Computed values

Au1 Li1 Pt1 Ti1 in I-4m2, #119, on the lattice of TiPtAuCu by MS2 (remark: doubtful: the average over energy may be far from the value at the Fermi level itself, and can even change the other way) → near-Fermi-level density of states (DOS, window half-width ≈ 0.2 eV) 0.317 states/eV per atom
Ag1 Au5 Si1 in P4/mmm, #123 by DFT-LDA (remark: doubtful) → near-Fermi-level density of states (DOS, window half-width ≈ 0.2 eV) 0.325 states/eV per atom
Ge1 Si1 W2 in Cmmm, #65, on the lattice of Ti2SiGe by DFT (PBEsol) → near-Fermi-level density of states (DOS, window half-width ≈ 0.2 eV) 0.779 states/eV per atom, Fermi velocity averaged over the Fermi surface 5.366 10⁵ m/s
Bi2Te3-type indium(III) telluride in R-3m, #166, +2.4% uniaxial strain along [0001], other dimensions held by LDA+SOC → near-Fermi-level density of states (DOS, window half-width ≈ 0.2 eV) 0.378 states/eV per atom
Ag1 Cu2 Pt1 in Ama2, #40 by DFT-LDA → near-Fermi-level density of states (DOS, window half-width ≈ 0.2 eV) 0.349 states/eV per atom
Ga3 Nb1 in I4/mmm, #139, -0.8% uniaxial strain along [001] by r2SCAN+rVV10 → near-Fermi-level density of states (DOS, window half-width ≈ 0.2 eV) 0.132 states/eV per atom, E_strained − E_unstrained 0.889 meV atom⁻¹, uniaxial tensile stress (negative in compression) -2.187 GPa
Cu1 Hf1 Ir1 in Cmcm, #63, -2.25% biaxial strain in the (010) plane, other dimensions held by rVV10 → near-Fermi-level density of states (DOS, window half-width ≈ 0.2 eV) 0.518 states/eV per atom
La2OsPd in Amm2 by DFT (PBEsol) (remark: doubtful: it relaxed to a cell whose proportions differ from the given one's by over 8%) → near-Fermi-level density of states (DOS, window half-width ≈ 0.2 eV) 0.433 states/eV per atom, Voigt–Reuss–Hill shear modulus 15.02 GPa, Young's modulus (Voigt–Reuss–Hill average) 42.51 GPa, VRH Poisson's ratio 0.415, vL (polycrystal) 3.184 km s⁻¹, shear sound speed (polycrystalline) 1.214 km s⁻¹